First-principles data

Formula & Space group & Functional & Average volume per atom [Å³ per atom] \\
\hline
Sr13Nb4O23 & #5 & r2SCAN meta-GGA & 15.4 \\